Computed values

According to LAK on r2SCAN geometries, an O atom (bonded to 3 Ga; 3.01 Å from the defect) at an O vacancy with one H 3.4 Å away (charge +1; as H on metal; the missing O was bonded to 2 Ga and 1 Zn; the metals nearest to the vacant site are Ga at 1.7 Å, Ga at 2.0 Å, Zn at 2.1 Å, Ga at 3.3 Å and Zn at 3.4 Å) in amorphous Ga-Zn-O with Ga:Zn = 2:1 (remark: such values missed their lab check; a learned potential made the glass) has a C_Q (e²qQ/h) of ¹⁷O of 4.16 MHz.